Simulation summary

formula & space group & case & theory & remark & result \\
\hline
KAsS$_3$ & Immm & - & mBEEF & - & electron effective mass 1.19 m_0 \\
C2H6Hg & P21/c & at 0.5 GPa & HSE06+D3 & - & calculated E$_{gap}$ 5.33 eV \\
SrRuFeO$_6$ & P312 & - & rev-vdW-DF2 & doubtful: the run may have ended in a false, metastable or unconverged electronic or spin state & net magnetization 0.00 Bohr magnetons per atom \\
NbCoGe & Pnma & lattice parameters set to MnCoGe values & DFT-r2SCAN & - & nearest-neighbor distance averaged over all atoms 2.371 Å; mean distance between the niobium site and the 13 closest atoms 2.768 Å \\
Ta$_3$Ti$_3$In$_2$ & I4mm & - & AM05 & doubtful: it includes the strain energy of another functional's geometry & formation energy from the elements -0.13 eV atom⁻¹ \\
LiIn$_2$Te$_3$I & Cm & - & PET-OMAD-S (machine-learned potential) & - & modulus of rigidity (Hill average) 8.27 GPa; Young's modulus E in the Hill approximation 21.14 GPa; polycrystalline Poisson's ratio ν (Hill average) 0.277; longitudinal acoustic velocity (polycrystalline average) 2.307 km/s; transverse acoustic velocity v$_T$ in polycrystalline form 1.280 km/s; elastic Debye temperature θ$_D$ 129.7 K \\
InGaSc$_5$Sb$_7$ & R3m & - & DFT (LDA) & - & calculated E$_g$ (direct) 0.228 eV \\
Rb$_3$CoH$_6$ & Fm$\bar{3}$m & - & DFT-r2SCAN & - & electron effective mass 0.73 m_0 \\
SrAg$_2$Sn$_3$ & P6/mmm & - & DFT-PBEsol & - & formation energy from the elements -0.26 eV atom⁻¹ \\
Pb$_7$S$_5$Se$_2$ & C2/m & (001) biaxial strain, ε$_∥$ = +3%, ε$_⊥$ = 0 & DFT-PBEsol & - & energy difference ΔE with respect to the unstrained lattice 18.50 meV/atom; mean in-plane normal stress in the tension-positive convention 3.490 GPa \\
CO$_2$ & P4$_2$/mnm & under an applied pressure of 1 GPa & HISS & - & electron effective mass 0.72 m_0 \\
Na$_2$CoF$_6$ & Fm$\bar{3}$m & - & CHGNet 0.3.0 (machine-learned potential) & - & atomic volume 12.8 Å^3/atom \\